Simulation summary

## H$_2$ adsorbed on the mixed nickel/silicon-terminated (111) face of NiSi already covered with 5.2 hydrogen atoms per square nanometer, surface cell area 1.16 nm²
rev-vdW-DF2 results
remark: this method missed its lab check on clean surfaces; the search may have missed a lower arrangement of the layer; it binds differently on the clean surface
change in adsorption energy relative to the clean surface (positive = weaker binding): -0.01 eV

## RuCp2 adsorbed on Ru(0001) precovered with 7.5 NH per nm², surface cell area 1.59 nm²
optB88-vdW//rev-vdW-DF2 results
remark: the same calculation in rev-vdW-DF2 missed its lab check on clean surfaces; it binds differently on the clean surface
change in adsorption energy relative to the clean surface (positive = weaker binding): 0.10 eV

## H2 adsorbed on Mo(110) precovered with 3.6 Br per nm², 1.12 nm² cell
optB88-vdW//rev-vdW-DF2 results
remark: the same calculation in rev-vdW-DF2 missed its lab check on clean surfaces; it may split as it lands
change in adsorption energy relative to the clean surface (positive = weaker binding): 0.02 eV

## BH3 adsorbed on Ir(111) precovered with 13.6 F per nm², 1.03 nm² cell
RPBE//rev-vdW-DF2 results
remark: the same calculation in rev-vdW-DF2 missed its lab check on clean surfaces; it binds differently on the clean surface
change in adsorption energy relative to the clean surface (positive = weaker binding): 2.27 eV

## SiH2I2 adsorbed on Si-terminated CoSi2(111) precovered with 4.0 (Cp) per nm², surface cell area 1.49 nm²
RPBE//rev-vdW-DF2 results
remark: the same calculation in rev-vdW-DF2 missed its lab check on clean surfaces; the clean surface's cell may differ in width
change in adsorption energy relative to the clean surface (positive = weaker binding): 0.06 eV

## AlH3(N(CH3)3) adsorbed on Al/Ni-terminated NiAl(110) precovered with 3.7 (Cp) per nm², surface cell area 1.64 nm²
rev-vdW-DF2 results
remark: this method missed its lab check on clean surfaces; the clean surface's cell may differ in width
change in adsorption energy relative to the clean surface (positive = weaker binding): 0.99 eV

## AlH3(N(CH3)3) adsorbed on Al-terminated θ-CuAl2(001) precovered with 8.2 Cl per nm², surface cell area 1.46 nm²
optB88-vdW//rev-vdW-DF2 results
remark: the same calculation in rev-vdW-DF2 missed its lab check on clean surfaces; the surface itself rearranges; it binds differently on the clean surface
change in adsorption energy relative to the clean surface (positive = weaker binding): -0.59 eV

## SiCl_ad on the Si-terminated (112) facet of tetragonal MoSi$_2$ in the presence of 4.8 preadsorbed silicon atoms per nm², surface cell area 1.24 nm²
RPBE//rev-vdW-DF2 results
remark: the same calculation in rev-vdW-DF2 missed its lab check on clean surfaces; the surface itself rearranges
change in adsorption energy relative to the clean surface (positive = weaker binding): -0.40 eV

## H adatom on Cp-covered Rh(111) (2.5 Cp nm⁻²), surface cell area 1.57 nm²
optB88-vdW//rev-vdW-DF2 results
remark: the same calculation in rev-vdW-DF2 missed its lab check on clean surfaces; the clean surface's cell may differ in width
change in adsorption energy relative to the clean surface (positive = weaker binding): 0.07 eV

## Co(tmeda)Cl2 adsorbed on Co/Si-terminated CoSi(100) precovered with 14.1 Si per nm², 1.56 nm² cell, tmeda: tetramethylethylenediamine
r2SCAN+rVV10//rev-vdW-DF2 results
remark: the same calculation in rev-vdW-DF2 missed its lab check on clean surfaces; the surface itself rearranges; an adsorbed state may be short-lived; the energy of spin polarization is rev-vdW-DF2's; the slab's lower magnetic state isn't used; it binds differently on the clean surface
change in adsorption energy relative to the clean surface (positive = weaker binding): 1.74 eV